We ran CCSD(T)//PBE0-D3(BJ) on the gas-phase reaction ZnMe(NHMe) → ZnHMe + HN=CH2 (remark: not checked against measurements) and found that its activation enthalpy at 298 K (one step) is 175.1 kJ/mol. When the reaction SiCl2OCH(CH2N(CH3)2)(CH3)* → dmap* + SiCl2* on Ni/Si-terminated NiSi(010) (axes b < a < c) (dmap: 1-dimethylamino-2-propoxide) is calculated with harmonic transition-state theory on rev-vdW-DF2 (remark: this method missed its lab check on barriers; the surface itself rearranges), the log10 of the forward rate constant in s⁻¹ (200 °C) is 7.2, the log10 of the forward rate constant in s⁻¹ (300 °C) is 8.3 and the log10 of the forward rate constant in s⁻¹ (400 °C) is 9.1. When the reaction Ir(SiH3)(CO)3⁺(g) → Ir(SiH3)(CO)2⁺(g) + CO(g) is calculated with ωB97M-V//ωB97X-D3(BJ) (remark: not checked against measurements), the dissociation energy at 0 K is 1.29 eV. We ran transition-state theory on optB88-vdW//r²SCAN+rVV10 on tricarbonyl(trimethylenemethane)ruthenium adsorbed on a full inhibitor layer of butylphosphonic acid (bound by BuPO3H2 + OH* → PC4H10O3* + H2O; 4.5 per nm²), less one molecule per cell, on hydroxylated monoclinic ZrO2 (-111) surface with a bridging OH density of 4.5 nm⁻² (at a gas pressure of 10 Pa, in a 1.33 nm² simulation cell) (remark: not checked against measurements; the reference layer relaxed to a lower form; with estimated vibrations) and found that its log10 of the equilibrium fractional coverage by the intact molecule, ignoring reactions (250 °C) is -7.1. When the gas-phase reaction Te(OtBu)2 + NH3 → Te(NH2)(OtBu) + tBuOH is calculated with ωB97M-V//PBE0-D3(BJ) (remark: not checked against measurements), the reaction enthalpy at 298 K is 9.5 kJ/mol, the Gibbs energy of reaction at 298 K and 1 bar is -3 kJ/mol, the Gibbs energy of reaction at 500 K and 1 bar is -13 kJ/mol and the Gibbs energy of reaction at 700 K and 1 bar is -23 kJ/mol. We ran transition-state theory on rev-vdW-DF2//r²SCAN+rVV10 on H2 adsorbed on a full inhibitor layer of 3-hexyne (bound by hexyne → C6H9* + ½ H2; 3.3 per nm²) on bare Mo(110) surface (at a gas pressure of 10 Pa, in a 1.54 nm² simulation cell) (remark: r2SCAN+rVV10 missed its lab check on layers' densities and losses; the reference surface relaxed to a lower form) and found that its log10 of the equilibrium fractional coverage by the intact molecule, ignoring reactions (250 °C) is -9.8. We ran dielectric-dependent range-separated hybrid r²SCAN on S-site Te in free-standing 2H-MoS2 single layer and found that its most stable charge with Fermi level in mid gap is 0.00 e and its only stable charge is 0.00 e. We ran RPBE//PBE0-D3(BJ) on the gas-phase reaction AlHCl2 → AlCl2 + H (remark: not checked against measurements) and found that its reaction enthalpy at 298 K is 319.2 kJ/mol. When a substitutional C impurity at the O site in Al2MgO4 spinel is calculated with r²SCAN with HSE06 band edges, the zero phonon line (electron capture at charge +1) is 4.09 eV, the relaxation energy (electron capture at charge +1) is 1.30 eV, the mean phonon energy (electron capture at charge +1) is 79 meV, the lower bound on the Huang Rhys factor (electron capture at charge +1) is 16.4, the classical barrier to nonradiative capture (electron capture at charge +1) is 1.51 eV and the emission width at 300 K (electron capture at charge +1) is 0.79 eV. When gaseous Sn(OMe)3⁺ (singlet, cation of: trimethoxotin) is calculated with ωB97X-D3(BJ), the Hirshfeld charge on the Sn atom is 1.06 e and the Hirshfeld charge on each methoxo ligand is -0.02 e. We ran HSE06 on a C atom (bonded to 1 C at 1.69 Å and 4 Si at 1.78 to 1.88 Å; 1.7 Å from the defect's centre; 1.7 Å into the 4H-SiC from the interface at the Si face (0001) of 4H-SiC) at a C dangling bond (backed by three Si, a C adatom over a second-layer C) (charge +1; at the interface at the Si face (0001) of 4H-SiC) in a stack of SiO2/4H-SiC stack with (0001) and (000-1) interfaces (model 2) (remark: one small model of the interface) and found that its intrinsic-atomic-orbital (IAO) charge of C (ground state) is -0.97 e. We ran ωB97X-D3(BJ) on gaseous HfH4⁻ (doublet, anion of: hafnium tetrahydride) and found that its zero-point energy is 0.503 eV, its lowest harmonic wavenumber is 391 cm-1 and its highest harmonic wavenumber is 1547 cm-1. We ran r²SCAN+rVV10 on a top Al atom (originally bonded to 5 F) carrying 2 NMe3 on α-AlF3(01-12) at the pentacoordinated surface site (1.92 nm² supercell) (remark: a state may be metastable) and found that its Bader charge of the Al atom is 2.59 e, its total Bader charge of the ligands is 0.16 e, its outward displacement of the Al atom is 3.19 Å, its length of the Al atom's shortest bond to the surface is 1.79 Å and its number of the Al atom's remaining bonds to the surface is 2. When Pt on C's site in C in Fd-3m (charge +1, 1 unpaired electron) is calculated with r2SCAN (remark: rough, as its electronic state depends on the k-points; the force constants are rough), the on-site force constant of Pt (softest direction) is 46.7 eV/Å², the on-site force constant of Pt (intermediate direction) is 46.7 eV/Å² and the on-site force constant of Pt (stiffest direction) is 49.9 eV/Å². When the gas-phase dissociation ZnH(NHtBu) → ZnH + NHtBu is calculated with r²SCAN-D4//ωB97X-D3(BJ) (remark: not checked against measurements), the bond dissociation energy at 0 K is 3.17 eV. When Si-terminated C54-TiSi2(111) with one Ti atom 1.8 Å below the surface replaced by As (lattice constants ordered a < b < c, arsenic displaced from the site upon relaxation) is calculated with rev-vdW-DF2 (remark: the clean surface is partly reconstructed; metastable, as the impurity lies lower away from the site), the height of As above the clean surface's top atoms is 0.46 Å, the displacement of As from the lattice site is 2.31 Å, the distance from As to the nearest Si is 2.38 Å, the Bader charge of As is -0.44 e and the largest displacement of a host atom is 0.75 Å.